| crystal | system | functional | remark | result |
|---|---|---|---|---|
| the reactant complex of the gas-phase reaction MoOF4 + cyclo[NHSiH2NHSiH2] → MoO(cyclo[NSiH2NHSiH2])F3 + HF | singlet; second reactant: a molecular model of a silazane ring of two Si; surface modeled: silicon nitride | r²SCAN-D4//ωB97X-D3(BJ) | not checked against measurements; a structure keeps a stray imaginary mode | enthalpy at 298 K relative to the separated reactants -75.0 kJ/mol |
| a rearranged form of amorphous Al2O3 with OH, after adsorbing 3.6 HF per nm² | 1.11 nm² cell | r²SCAN+rVV10 | a rebuilt layer, which a real surface needn't reach; one patch of a glass that a learned potential made | mean Bader charge (added F bonded to 1 Al) -0.88 e; mean F-Al bond length (added F bonded to 1 Al) 1.712 Å |
| methylated amorphous SiO2 (a model of SiOCH), with 2.8 Si-CH3 and 1.4 OH per nm² | reaction O-H* + RuCp2 → O-Ru(C5H5)* + CpH (RuCp2 = bis(cyclopentadienyl)ruthenium), 1.45 nm² cell | r²SCAN+rVV10 | one patch of a glass that a learned potential made; the slab may have a lower form | Bader charge of the reacting O atom at the transition state -1.45 e; Bader charge of the reacting H atom at the transition state 0.42 e; Bader charge of the reacting Ru atom at the transition state 0.81 e |
| antipolar o-phase of Hf0.5Zr0.5O2 with space group P 2_1/b 2_1/c 2_1/a (Pbca) | coherent with the (001) plane of the polar phase at +2% biaxial strain, in its own most stable orientation, one SQS supercell (Hf16Zr16O64) | r2SCAN | not checked against measurements | shortest edge of the pseudocubic cell 4.948 Å; middle edge of the pseudocubic cell 5.152 Å; longest edge of the pseudocubic cell 5.372 Å |